Computed values

Q: What does DFT (r2SCAN) give for a Si vacancy close to the SiO₂/4H-SiC interface, SiO₂ covering both polar faces of the 4H-SiC (0.7 Å inside 4H-SiC from interface 1, SiO₂/4H-SiC on the (0001) Si face) (remark: one site in one model; the defect moves or rebonds away from this site; includes a wider rearrangement of the stack; the same calculation in HSE06 missed its lab check)?
A: The transition level above valence band of 4H-SiC (+2/+1) is 0.62 eV, the transition level above valence band of 4H-SiC (+1/0) is 1.85 eV, the transition level above valence band of 4H-SiC (+1/-2) is 1.71 eV and the transition level above valence band of 4H-SiC (0/-2) is 1.64 eV.